Calculated properties

Formula; Symmetry; System; Functional; Result
WSSe; P6̄m2; -0.8% biaxial strain in the (0001) plane; PET-MAD-S 1.6+D3(BJ) (machine-learned potential); frequency of the lowest Γ-point optical mode (negative values denote imaginary frequencies) 12.82 cm⁻¹
Al₃VO₆; R3; +2% biaxial strain in the (0001) plane, other dimensions held; PET-OMat-S+D3(BJ) (machine-learned potential); "E(ε) − E(0) 12.67 meV per atom; mean in-plane stress σ∥ (positive = tensile) 10.70 GPa"
Cr₂CuS₄; Fd3̄m; at 5 GPa; vdW-DF-cx; "average DOS within approximately ±0.4 eV of the Fermi level 0.393 states/eV per atom; DOS spin polarization near EF 80.76 %; maximum spin magnetic moment on a single atom 2.579 μB"
Al₈C₃N₄; R3̄m; at 10 GPa; DFT (PBE); average DOS within approximately ±0.4 eV of the Fermi level 0.095 states/eV per atom